Calculations on a freestanding (100)-oriented ZrO$_{2}$ thin film 6 cation layers thick, cut from the ferroelectric orthorhombic Pca2_1 phase (polar axis [001], bare (1×2) slab, 1 Ba on Zr sites and 1 oxygen vacancy per 51 Å², dopants in the 2nd cation layer) with r2SCAN on r2SCAN+rVV10 geometries (remark: not checked against measurements; includes a lasting rearrangement of the host) yield an E$_{sol}$ per Ba (rocksalt BaO → monoclinic ZrO$_{2}$) of 0.883 eV per Ba and a change in vacuum-level offset upon doping (face nearer the dopants minus far face) of 0.00 eV.